DFT results

hexagonal Ti (P63/mmc), Pd replacing Ti at the I2 fault, (0001) plane,; r²SCAN (remark: this method probably overstates the magnetism); μ(Pd) at the nearest site to the fault plane: 0.01 μ_B